Computed values

According to DFT-r2SCAN, O vacancy close to the Ge(111)/GeO2 interface (in a-GeO2 1.4 Å from interface 1, at a site bound to 2 Ge, Fermi energy at the Ge valence-band edge, against the isolated O2 molecule) (remark: one site in one model; not converged with the cell's size; not checked against measurements) has a defect formation energy in charge state +1 of 4.74 eV.
According to optB88-vdW//rev-vdW-DF2, CH2CH2OH adsorbed on Mo(110) precovered with 10.7 CO per nm² (1.12 nm² cell) (remark: the same calculation in rev-vdW-DF2 missed its lab check on clean surfaces) has a reaction energy to form it from the gases CH4, H2O and H2 of 1.97 eV and a change in adsorbate binding energy from the clean surface (positive = weakened, negative = strengthened) of 1.09 eV.
At the optB88-vdW//rev-vdW-DF2 level, CH2 on the Co/Si-terminated (100) surface of CoSi at an initial CH3 coverage of 6.8 nm⁻² (slab cell with a surface area of 1.17 nm²) (remark: the same calculation in rev-vdW-DF2 missed its lab check on clean surfaces; the layer rearranges into a higher form than its reference, and a lower one may exist) shows a formation energy relative to CH4(g) and H2(g) of 1.44 eV and a change in adsorbate binding energy from the clean surface (positive = weakened, negative = strengthened) of 0.61 eV.
At the rev-vdW-DF2 level, Al(CH2CHCH2)I/NiAl(100) (Al-terminated) (remark: this method missed its lab check) shows a formation energy referenced to solid Al and gas-phase CH4, HI and H2 of -0.25 eV.
At the HISS level, an N vacancy near the interface of SiO2 on GaN(1-100) (0.5 Å into the GaN from interface 1, at a site bonded to 3 Ga + 1 Si, Fermi level at the VBM of GaN, against N2 molecules) (remark: one site in one model; includes a wider rearrangement of the stack; the carrier is trapped on other atoms nearby; not checked against measurements) shows a defect formation energy in charge state 0 of 4.10 eV.
At the rev-vdW-DF2 level, cyclo[C(CH3)CH2CH2CH2CH2]* on Si-terminated HfSi(210) (b < c < a setting) (remark: this method missed its lab check) shows a formation energy relative to CH4(g) and H2(g) of 4.09 eV.
According to rev-vdW-DF2, CH3CH(CH3)O on the mixed silicon/titanium-terminated Ti5Si3 (0001) surface (remark: this method missed its lab check; the program warned about an electronic state) has a reaction energy to form it from the gases CH4, H2O and H2 of -0.72 eV.
According to r²SCAN+rVV10//rev-vdW-DF2, NiCl* on Si-terminated NiSi2(111) precovered with 15.6 Si*/nm² (slab cell with a surface area of 1.15 nm²) (remark: the same calculation in rev-vdW-DF2 missed its lab check on clean surfaces; an adsorbed state may be short-lived) has a formation energy relative to Ni(s), HCl(g) and H2(g) of -1.00 eV and a change in adsorbate binding energy from the clean surface (positive = weakened, negative = strengthened) of 0.41 eV.
According to HISS, an As vacancy near the interface of pseudomorphic In0.5Al0.5As on In0.5Ga0.5As(001) (5.1 Å into the In0.5Al0.5As from interface 1, at a site bonded to 2 Al + 2 In, Fermi level at the VBM of In0.5Ga0.5As, against grey As) (remark: one site in one model; not checked against measurements) has a defect formation energy in charge state +1 of 2.82 eV, a defect formation energy in charge state 0 of 3.91 eV and a defect formation energy in charge state -1 of 4.90 eV.
At the DFT-HSE06 level, interstitial O in amorphous Ga-Zn oxide (Ga:Zn = 2:1) (at a site where it rests at charge 0 as a peroxide ion, with O bonded to Ga at 1.90 Å, and O bonded to Zn at 2.05 Å, Zn at 2.08 Å, Ga at 2.19 Å, Fermi level at the conduction band minimum, against ½O2) (remark: a learned potential made the glass; not checked against measurements, and a related check on crystals missed; a single hole may be bound too weakly; one site in one model; includes a lasting rearrangement of the glass) shows a formation energy in charge state -1 of -0.15 eV.
According to optB88-vdW//rev-vdW-DF2, CH2N on the mixed aluminum/ruthenium-terminated RuAl (110) surface (remark: the same calculation in rev-vdW-DF2 missed its lab check) has a reaction energy to form it from the gases CH4, NH3 and H2 of 0.53 eV.
According to DFT-r2SCAN, an O vacancy near the Al2O3/As-terminated In0.5Ga0.5As(001) interface (1.3 Å into the amorphous Al2O3 from interface 2, the lower As-terminated (001) face of In0.5Ga0.5As against Al2O3, at a site bonded to 3 Al, Fermi level at the VBM of In0.5Ga0.5As, against O2 molecules) (remark: one site in one model; includes a wider rearrangement of the stack; not converged with the cell's size; not checked against measurements) has a defect formation energy in charge state 0 of 5.58 eV.